Computed values

DFT-LDA run on Ta4MoS10, sheet, +0.8% biaxial strain in its plane finished: DOS within ~0.2 eV of E_F = 0.515 states/eV per atom
PBE+D3(BJ) run on orthorhombic InAlAsBi (Pmm2, No. 25) finished: K_0 = 49 GPa
PET-OMat-S (machine-learned potential) run on monoclinic TaNbP2 (Cm, No. 8) finished: lowest ω_opt(Γ) (< 0 if imaginary) = 106.0 cm-1
GGA-PBEsol run on monoclinic HgZnS2 (Cm, No. 8), +1.5% equibiaxial strain in (010) finished: volume = 23 Å^3/atom
SCAN run on byströmite (MgSb2O6) finished: electron effective mass = 0.29 m0
GGA-PBEsol run on monoclinic Nb2VRe (P2/m, No. 10) finished: E_f = -0.1 eV per atom
r2SCAN+rVV10 run on orthorhombic Cu2SeBr2 (Pmmm, No. 47), 1 GPa finished: DOS within ~0.2 eV of E_F = 0.785 states/eV per atom
PBE+D3(BJ) run on HfZrV2S8 (P2/m), spins ferromagnetic finished: volume = 19 Å^3/atom
GGA-PBE run on monoclinic HfZrTi2O8 (Pm, No. 6) finished: volume = 19 Å^3/atom
mBJ run on tetragonal MgSnZn2O4 (P-42m, No. 111), -1.6% [001] uniaxial strain finished: theoretical minimum direct band gap = 1.667 eV
EAM (force field) run on orthorhombic MgAg2 (Immm, No. 71), -0.75% [001] uniaxial strain (remark: doubtful: it relaxed to a cell whose proportions differ from the given one's by over 8%) finished: strain-induced change in total energy = 0.080 meV per atom, uniaxial tensile stress (negative in compression) = -0.172 GPa
GGA-PBE run on orthorhombic FeIrNi2 (Pmm2, No. 25) finished: longest Ir–X distance (X = first-shell neighbor) = 2.664 Å